rhombohedral silver indium sulfide (AgInS2) [R-3m], calculated at 300 K by r²SCAN -> κ_L,a 3.8 W/m-K, lattice thermal conductivity κ_l in the b direction 3.8 W/m-K, κ_L,c 4.6 W/m-K
GaO [Imm2] by r²SCAN -> vibrational free energy at 50 K 63 meV atom⁻¹, vibrational free energy at 100 K 61 meV atom⁻¹, vibrational free energy at 200 K 51 meV atom⁻¹, vibrational free energy at 298 K 33 meV atom⁻¹, vibrational free energy at 600 K -58 meV atom⁻¹, vibrational free energy at 1000 K -235 meV atom⁻¹
orthorhombic Sn2OCN2 [Pccn] by r²SCAN -> ΔE_f -0.40 eV atom⁻¹
CdI2-type PtO2, calculated at 600 K by r2SCAN+rVV10 -> cutoff frequency for 50% of the phonon heat transport 143 cm⁻¹, cutoff frequency for 90% of the phonon heat transport 217 cm⁻¹
garnet-type Y2Sr3Ge3O12, calculated at 600 K by r²SCAN -> cutoff frequency for 50% of the phonon heat transport 52 cm⁻¹, cutoff frequency for 90% of the phonon heat transport 159 cm⁻¹
rhombohedral Ag3NSeO3 [R3c], calculated at 300 K by r²SCAN -> κ_L,a 0.83 W/m-K, lattice thermal conductivity κ_l in the b direction 0.83 W/m-K, κ_L,c 0.91 W/m-K
triclinic Ag9BS6 [P1], negative charge carriers (e⁻) by HSE06 + spin-orbit coupling -> Seebeck coefficient at room temperature and a carrier concentration of 1e+18 cm⁻³ -280 μV/K, Seebeck coefficient at room temperature and a carrier concentration of 1e+19 cm⁻³ -114 μV/K, Seebeck coefficient at room temperature and a carrier concentration of 1e+20 cm⁻³ -30 μV/K
Ca2NH [Fd-3m], electrons by HSE06 + spin-orbit coupling -> Seebeck coefficient at 900 K and a carrier concentration of 1e+18 cm⁻³ -679 μV/K, Seebeck coefficient at 900 K and a carrier concentration of 1e+19 cm⁻³ -481 μV/K, Seebeck coefficient at 900 K and a carrier concentration of 1e+20 cm⁻³ -287 μV/K, Seebeck coefficient at 900 K and a carrier concentration of 1e+21 cm⁻³ -121 μV/K